crystal; symmetry; case; functional; remark; result
tetragonal molybdenum disilicide; I4/mmm; interstitial fluorine atom (F_i), ground-state configuration, F adjacent to 1 Si and 1 Mo; r²SCAN; -; "nearest F–Si separation 1.57 angstrom; nearest F–Mo separation 1.98 angstrom; distance between the F atom and the closest Si site of the perfect lattice 0.93 angstrom"
reaction Ti(N(CH3)2)2Cl2(g) + 6 SiHCl3(g) → TiSi2(s) + 3 SiCl4(g) + 2 CH3NCH2(g) + SiCl2(g) + H2(g) + 6 HCl(g); -; -; ωB97M-V with measured sublimation enthalpies and rev-vdW-DF2's formation energy of the solid; this method missed its lab check; enthalpy of reaction at 298 K 7.90 eV